monoclinic AgAuS3 (P2_1/c) was studied in r²SCAN, where its valence-band separation E_v1 − E_v2 equals 0.00 eV.
Within r²SCAN, rhombohedral Cs2LiNp3O12 (R-3m) is found to have a valence-band separation E_v1 − E_v2 of 0.26 eV.
Within r2SCAN+rVV10, tetragonal RbLiCdTe2 (I-4m2) is found to have a valence-band separation E_v1 − E_v2 of 0.00 eV.
Within r2SCAN+rVV10, C24H22N4O6 (P-1) is found to have a valence-band separation E_v1 − E_v2 of 0.22 eV.